Simulation summary

At the HISS + transition-state theory with a kT/h prefactor level, an unsaturated bond on a Ge atom bonded to three other Ge atoms, close to the interface of HfO₂ on Ge(001) (0.7 Å into the Ge from interface 2, the lower (001) face of Ge against HfO2, total charge 0, reaction: Ge-H → bare Ge + H on a nearby anion) (remark: one path at one site in one model; not checked against measurements) shows a decadic logarithm of the forward rate constant in 1/s, corrected for zero-point energy, at 125 °C of 1.6, a decadic logarithm of the forward rate constant in 1/s, corrected for zero-point energy, at 400 °C of 6.5, a log10(k_rev/s⁻¹) with zero-point energy correction at 125 °C of -6.3 and a log10(k_rev/s⁻¹) with zero-point energy correction at 400 °C of 1.8. According to r2SCAN + transition-state theory with a kT/h prefactor, V_O near the interfaces of SiO₂ on polar-terminated GaN (3.0 Å into the amorphous SiO2 from interface 1, the Ga face, (0001), of GaN against SiO2, total charge 0, reaction: among the atoms of Si-Si + HF, a step that breaks Ga-F, Si-Si and O-H and forms Ga-H, Si-F and Si-F) (remark: one path at one site in one model; a more direct path may be much lower; more than one step, with one saddle converged; not checked against measurements) has a decadic logarithm of the forward rate constant in 1/s, corrected for zero-point energy, at 125 °C of -2.4, a decadic logarithm of the forward rate constant in 1/s, corrected for zero-point energy, at 400 °C of 4.1, a log10(k_rev/s⁻¹) with zero-point energy correction at 125 °C of -19.0 and a log10(k_rev/s⁻¹) with zero-point energy correction at 400 °C of -5.7.